r2SCAN with broken-symmetry determinants predicts that the negative NV centre in a diamond crystal under (−0.25, −0.25, 0) percent strain has a zero-spin state above the triplet of 0.29 eV. r2SCAN energies of spin-polarised determinants gives the VV⁰ defect with side-site Ge and back-site Sn in cubic SiC strained by (+2%, +2%, +1%) a zero-spin state above the triplet of 0.15 eV.